Calculated properties

formula	space group	system	functional	remark	result
CdZnO₂	R3m	(112̄0) facet, 6.9 Å thick film	GGA-PBEsol	-	ionization potential 5.88 eV
Pt2GeSi	P21	-	PET-MAD-S 1.6 (machine-learned potential)	doubtful	lowest zone-center optical phonon frequency (negative if imaginary) 47.85 cm⁻¹
WMoS3Te	-	sheet	HSE06@PBE	-	calculated energy band gap 2.14 eV
Hf₂CN	P4/mmm	-	r²SCAN	-	atomic volume 11.9 A^3/atom